r²SCAN predicts that CaGaGe [P6₃/mmc] has an average Bader charge of Ca of 1.37 e, an average Bader charge of Ga of -0.29 e and an average Bader charge of Ge of -1.08 e.
r²SCAN gives Ti₂MoRh₉ [P4/mmm] an average Bader charge of Ti of 1.56 e, an average Bader charge of Mo of 1.06 e and an average Bader charge of Rh of -0.46 e.
r²SCAN gives Ba₅Y₂Al₂ZrO₁₃ [P6₃/mmc] an average Bader charge of Ba of 1.57 e, an average Bader charge of Y of 2.21 e, an average Bader charge of Al of 2.55 e, an average Bader charge of Zr of 2.61 e and an average Bader charge of O of -1.54 e.
r²SCAN+U predicts that Rb3PuF6 [C2] has an average Bader charge of Rb of 0.91 e, an average Bader charge of Pu of 2.27 e and an average Bader charge of F of -0.83 e.
r²SCAN predicts that Y₂MnNi₂ [Immm] has an average Bader charge of Y of 1.49 e, an average Bader charge of Mn of -0.22 e and an average Bader charge of Ni of -1.38 e.
r²SCAN gives LiPtCd2 [Fm-3m] an average Bader charge of Li of 0.86 e, an average Bader charge of Pt of -1.19 e and an average Bader charge of Cd of 0.16 e.
r²SCAN+rVV10 predicts that Ra4AsI5 [Immm] has an average Bader charge of Ra of 1.47 e, an average Bader charge of As of -1.94 e and an average Bader charge of I of -0.79 e.
r²SCAN gives WPt₁₂Cu₃ [P4/mmm] an average Bader charge of W of 1.46 e, an average Bader charge of Pt of -0.24 e and an average Bader charge of Cu of 0.48 e.
r²SCAN+U predicts that Ag₃CoF₆ [P2₁/c] has an average Bader charge of Ag of 0.81 e, an average Bader charge of Co of 1.95 e and an average Bader charge of F of -0.73 e.
r²SCAN gives Sc₈CN₃S₃ [R3̄m] an average Bader charge of Sc of 1.61 e, an average Bader charge of C of -2.18 e, an average Bader charge of N of -2.05 e and an average Bader charge of S of -1.52 e.
r²SCAN+rVV10 predicts that Nb₃MoSeS₇ [R3m] has an average Bader charge of Nb of 1.72 e, an average Bader charge of Mo of 1.22 e, an average Bader charge of Se of -0.49 e and an average Bader charge of S of -0.84 e.
r²SCAN gives Mg₄TiNb₃N₈ [R3̄m] an average Bader charge of Mg of 1.73 e, an average Bader charge of Ti of 1.96 e, an average Bader charge of Nb of 2.18 e and an average Bader charge of N of -1.92 e.
r²SCAN gives Sr₂Pt₄GeSb₃ [P4̄m2] an average Bader charge of Sr of 1.45 e, an average Bader charge of Pt of -1.05 e, an average Bader charge of Ge of 0.24 e and an average Bader charge of Sb of 0.35 e.
r²SCAN gives CaPdSi2 [Cmcm] an average Bader charge of Ca of 1.40 e, an average Bader charge of Pd of -1.23 e and an average Bader charge of Si of -0.09 e.
r²SCAN gives Ta₅Se₈ [C2/m] an average Bader charge of Ta of 1.48 e and an average Bader charge of Se of -0.92 e.
r²SCAN gives Ba₂Pd₆AlGe [C2/m] an average Bader charge of Ba of 1.33 e, an average Bader charge of Pd of -0.74 e, an average Bader charge of Al of 1.66 e and an average Bader charge of Ge of 0.11 e.